[HSE] alpha-Al2O3 (space group R-3c), C on O's site next to Mg on Al's site, charge -1, spin 1, about C1 symmetry, nucleus: O with 4 Al at 1.85 to 1.97 Å, 2.69 Å from the atom with the most spin: Np↑ − Np↓ in the atom's PAW sphere = 0.029 electrons
[HSE06 ΔSCF on r²SCAN+rVV10 geometries] bare (0001) face of beta-Si3N4, F atom (in F3Si; bonded to Si, and to Si of the surface) of reacted SiF4 (split into F3Si (on N and Si) and F (on Si)), coverage 0.67 per nm² (remark: not checked against measurements; the surface is metastable, as it has a lower form; other products may be lower): F 1s XPS chemical shift referenced to the F atom bonded to Si in the free SiF4 molecule = 0.14 eV
[PBEsol ΔSCF on r²SCAN+rVV10 geometries] clean (110)-oriented InP surface, surface P atom (bonded to 3 In, and to Zn of the adsorbate; 0.3 Å below the adsorbate-free surface's top heavy atom) beside the adsorbed product of the step ZnEt2 → ZnEt* + Et*, coverage 0.68 per nm² (remark: its lab check passed, but had no case like this; the product may have lower forms): P 2p3/2 binding energy (referenced to the vacuum level of the adsorbate-free surface, calibrated to one measured line) = 133.66 eV, binding energy offset of the phosphorus 2p3/2 photoemission peak from the substrate's own peak = 0.16 eV
[ωB97X-D3(BJ)] the gas-phase ligand exchange TiH3Cl + BH3 → TiH4 + BH2Cl: entropy change of the reaction at 298 K and 1 bar = -1.3 J/(mol K), zero-point energy correction to the reaction enthalpy = -3.7 kJ/mol
[HSE06 ΔSCF on r²SCAN+rVV10 geometries] clean (111)-oriented Cu2O surface, surface Cu atom (bonded to O, and to C of the adsorbate; 0.5 Å below the adsorbate-free surface's top heavy atom) beside intact adsorbed hexafluoroacetylacetone (enol), coverage 0.81 per nm² (remark: its lab check passed, but had no case like this; another termination may be more stable; the surface is metastable, as it has a lower form; includes a rearrangement of the slab; at best metastable, as a reacted form is lower; less sure for a transition metal in a compound): binding energy offset of the copper 2p3/2 photoemission peak from the substrate's own peak = 0.42 eV
[PBEsol on r²SCAN geometries] interstitial Y in amorphous MoN, relaxed from the largest voids, mean over sites (remark: not checked against measurements; a learned potential made the glass; the glass settled further at some sites): incorporation energy with respect to bulk Y = -2.76 eV
[r²SCAN+rVV10] AlN(10-10) with all Al on-top sites singly occupied by NH2 and all N on-top sites by H, band of the antisymmetric N-H stretch of hydrogen-bonded NH2 bonded to Al (2 modes per cell) at the reacting site after the step N-H* + N-Hf(NH2)3* → (N)2Hf(NH2)2* + NH3 (earlier: HfCl4 binds at N-H and loses Cl as HCl, then NH3 replaces the grafted group's Cl with NH2, releasing HCl (three times)), 0.9 nm² cell (remark: the product may have lower forms): harmonic freq. (intensity-weighted avg.) = 3559 cm^-1, harmonic wavenumber ν̃ of the deuterated analogue (D instead of H) = 2619 cm^-1
[GGA-PBEsol] CoSi2 (space group Fm-3m), Sn randomly substituted for Si, 5.8 per 100 lattice sites, or 9% of the Si sites: density of states at the Fermi level = 0.34 states/(eV atom)
[PBEsol ΔSCF on r²SCAN+rVV10 geometries] Au(111) (clean surface), Ti atom (in Cl3Ti; bonded to 3 Cl, and to 3 Au of the surface) of the adsorbed product of the step TiCl4 → TiCl3* + Cl*, coverage 0.86 per nm² (remark: not checked against measurements; the real surface's full reconstruction is left out; the product may have lower forms; less sure for a transition metal in a compound): XPS chemical shift of Ti 2p3/2 vs. Ti bonded to 4 Cl in TiCl4(g) (adsorbate-free surface work function added) = -3.77 eV
[HSE06 on r²SCAN+rVV10 geometries] polar orthorhombic (Pca21) ZrO2 with Sn on 6.25% of the cation sites, (001) film at +2% biaxial strain, one quasi-random Zr30Sn2O64 cell, uniform polarization reversal with the polar and spacer layers swapping roles (remark: not checked against measurements; the path passes a structure below both polar states; may be too low, as this method's own top may lie elsewhere): ferroelectric switching barrier = 3.0 meV per formula unit
[rev-vdW-DF2//r²SCAN+rVV10] H-terminated Si(111) (one H per surface Si atom), etch step Br2(g) → Br (on a further Si) + Br (on a further Si), with the surface's Si-Si parted, and Si-H formed (the first reaction of Br2 near the Ge-Si back bond of (*Si)GeBr3), 1.15 nm² cell (remark: not checked against measurements): energy change on adsorption of the intact reactant (negative if bound) = -0.44 eV, product energy minus the sum of the isolated reactant energies = -0.07 eV
[ωB97M-V//ωB97X-D3(BJ)] the gas-phase dissociation WO2(OtBu)2⁺ → WO2(OtBu) + OtBu⁺ (rearranged) (remark: not checked against measurements): energy change on dissociation at 0 K = 1.00 eV
[PBEsol on HSE06 geometries] rutile GeO2 (space group P4_2/mnm), point defect Ga_Ge, charge 0, spin 1/2, about Cs symmetry, nucleus: Ge with 6 O at 1.83 to 2.00 Å, 2.0 Å from the atom with the most spin: Voronoi spin population of the atom = -0.005 electrons
[HSE06 on r²SCAN geometries] amorphous In-Ga-Zn oxide (In:Ga:Zn = 1:4:1), O atom (bonded to 2 In and 1 Ga; 2.61 Å from the defect) at an O vacancy holding two H (charge +2; as one H on metal and a hydroxyl; the missing O was bonded to 3 Ga; nearest metals Ga at 1.5 Å, Zn at 2.9 Å, Ga at 3.0 Å, Ga at 3.0 Å and Ga at 3.0 Å) (remark: such values missed their lab check; a learned potential made the glass; includes a lasting rearrangement of the glass): ¹⁷O quadrupole coupling constant (C_Q) = 5.72 MHz
[RPBE on r²SCAN geometries] RuSi (space group Pm-3m), vacancy-assisted Sc migration, on Si's site, paired with a vacancy of Si (remark: not checked against measurements; activation energies built on it missed their lab check): migration barrier in all three dimensions = 3.09 eV, peak energy of the highest impurity–vacancy exchange step, measured from the most strongly bound impurity–vacancy pair = 3.09 eV
[r²SCAN] zircon (ZrSiO4), H_i-Va_O associate, charge +1, Cs symmetry, local vibrational mode: the 2nd highest of 2, a bend or wag of H across its bond to Si, in a phonon gap (remark: its lab check passed, but had no case like this; the H fills the vacancy): harmonic wavenumber = 782 cm^-1
[r²SCAN+rVV10] α-cristobalite SiO2(101) with a single-silanol density of 4.9 nm⁻², band of the rock of CH3 bonded to N (mixed with the antisymmetric N-C stretch of CH3 bonded to N; the 3rd highest in wavenumber of 3 such; one mode per cell) at the reacting site after the step O-SiMe3* + Sn(NMe2)4 → O-Sn(NMe2)3* + SiMe3(NMe2) (earlier: SiMe3(NMe2) binds at O-H and loses NMe2 as HNMe2), 1.6 nm² cell (remark: the product may have lower forms): relative weight of the specified vibration in the band = 49 %
[PBEsol on r²SCAN geometries] ZrSi2 (space group Cmcm), point defect Ca_Zr (remark: not checked against measurements): dissolution energy of Ca with elemental bulk Ca and Zr as reference states = 1.77 eV
[PBEsol on HSE06 geometries] monoclinic HfO2, Mg_Hf-C_O associate, charge 0, spin 1, on the O site with 3 Hf at a mean 2.08 Å, about C1 symmetry (remark: such values missed their lab check; the ground state is unsure; not corrected for spin contamination; values under 150 MHz may be the supercell's): electron spin dipole-dipole part of the fine-structure parameter D = 13982 MHz, magnitude of the spin-spin contribution to the fine-structure parameter E = 130 MHz
[r²SCAN-D4//ωB97X-D3(BJ)] gas-phase oxidative addition Mo(EtCp)2 + CH4 → MoH(EtCp)2(CH3) (remark: the same calculation in ωB97M-V missed its lab check on activation energies): ΔH‡(298 K) relative to separated reactants on the triplet surface = 153.4 kJ/mol
[harmonic transition-state theory on r²SCAN+rVV10//rev-vdW-DF2] cyclo[CH(SiCl2)CHCHCHCH](ads) → cyclo[CH(SiCl)CHCHCHCH](ads) + Cl(ads) on Si-terminated C49-phase TiSi2(021) (axis convention a < c < b) (remark: the same calculation in rev-vdW-DF2 missed its lab check on barriers): lg(k_fwd/s⁻¹) at 200 °C = 9.0, lg(k_fwd/s⁻¹) at 300 °C = 9.7, lg(k_fwd/s⁻¹) at 400 °C = 10.1, log10(k_rev/s⁻¹) at 300 °C, per site at unit coverages = 2.8
[binary-encounter-Bethe (BEB) theory on G0W0 levels//ωB97X-D3(BJ)] gaseous CuCl(vtms), name: chloro(vinyltrimethylsilane)copper (remark: not checked against measurements): peak total electron-impact ionisation cross-section = 23.0 Å², electron impact energy at maximum σ_ion = 84 eV
[optB88-vdW//rev-vdW-DF2] Al(N(CH3)2)Cl adsorbed on Al-terminated D023-ZrAl3(110) (remark: the same calculation in rev-vdW-DF2 missed its lab check): energy of formation from Al(s), CH4(g), NH3(g), HCl(g) and H2(g) = -1.60 eV
[r²SCAN] amorphous InGaZnO4 with a low mass density of 5.24 g cm⁻³, O atom (neighbours Ga at 1.86 Å (which has 4 O), Ga at 1.87 Å (3 O), Ga at 2.04 Å (4 O); 2.04 Å from the defect) at an O vacancy holding one H (charge 0; as H on metal; the missing O was bonded to 2 Ga and 1 Zn; nearest metals Ga at 1.7 Å, Zn at 2.0 Å, Ga at 2.3 Å, Zn at 3.0 Å and Zn at 3.4 Å) (remark: a learned potential made the glass; it may ionize in a larger cell; this form is never the stable one in HSE06): site-projected s spin magnetisation (PAW sphere) = 0.006 electrons, np↑ − np↓ within the atomic PAW sphere = 0.063 electrons
[HISS + one-dimensional multiphonon theory with HSE06 coupling] monoclinic ZrO2 (space group P21/c), interstitial Zr, net spin 1 μB at charge +1 and 0 μB at charge 0 (remark: near or past the s-wave limit, so it only shows fast capture; such values missed their lab check badly, and real capture can be far faster): direct non-radiative multiphonon capture cross-section for electrons at 300 K, defect initially in charge state +1 = 4e-13 cm²
[GGA-PBEsol] diffusion of the pair of substitutional Si and a vacancy on Cu sites along the (101)[010] symmetric tilt grain boundary in θ-CuAl2 (remark: not checked against measurements; a path might leave an antisite behind; a lower structure of the clean boundary exists; a lower path may exist): Em along [010] = 1.52 eV, Em along [-101] = 1.52 eV, lowest-direction migration energy relative to bulk = 0.49 eV, migration barrier in the easiest direction minus the bulk's, plus the segregation energy = 0.47 eV
[LAK on r²SCAN geometries] amorphous indium zinc oxide with an atomic In:Zn ratio of 1:2, O atom (bonded to 1 In and 3 Zn; 2.61 Å from the defect) at an O vacancy holding one H (charge +1; as H on metal; the missing O was bonded to 1 In and 3 Zn; nearest metals Zn at 1.9 Å, Zn at 2.0 Å, In at 2.3 Å, Zn at 2.6 Å and Zn at 3.4 Å) (remark: such values missed their lab check; a learned potential made the glass): ¹⁷O quadrupole coupling constant (C_Q) = 1.74 MHz
[r²SCAN] amorphous indium zinc oxide with an atomic In:Zn ratio of 2:1, O atom (bonded to 3 In and 1 Zn; 3.18 Å from the defect) at an O vacancy (charge +2; the missing O was bonded to 3 In and 1 Zn; nearest metals Zn at 2.0 Å, In at 2.4 Å, In at 2.5 Å, In at 2.6 Å and In at 3.3 Å) (remark: not checked against measurements; a learned potential made the glass; without the cell's charged background, about 0.2 eV higher per unit of positive charge; with the core hole its sign may differ): initial-state ΔBE(O 1s) vs. the O mean in the defect-free film = 0.16 eV, O 1s BE shift (initial state only, same atom, defective minus pristine) = 0.09 eV
[binary-encounter-Bethe (BEB) theory on G0W0 levels//ωB97X-D3(BJ)] gaseous CoEt(CO)3, name: tricarbonyl(ethyl)cobalt (remark: not checked against measurements): peak total electron-impact ionisation cross-section = 18.9 Å², electron impact energy at maximum σ_ion = 94 eV
[rev-vdW-DF2] surface reaction Ni(CH3)Cl_ads + H_ads → NiCl_ads + CH4_ads on Al-terminated Ni2Al3(10-11) (remark: this method missed its lab check; the saddle is only one stage's, and another may be higher; DFT didn't follow the whole path): activation energy Ea (reference: reactants adsorbed separately) = 1.13 eV
[ωB97M-V//ωB97X-D3(BJ)] gaseous La(OH)(OEt), name: ethoxo(hydroxo)lanthanum (remark: not checked against measurements): adiabatic IE = 4.76 eV
[HSE] nitrogen vacancy with an added fluorine atom near the interface of SiO2 deposited on GaN(1-100), 0.5 Å into the GaN from interface 1 (remark: one site in one model; a metastable level; this method missed its lab check): thermodynamic charge transition level ε(+2/+1) referenced to the GaN valence band maximum = 1.88 eV, thermodynamic charge transition level ε(+1/0) referenced to the GaN valence band maximum = 1.60 eV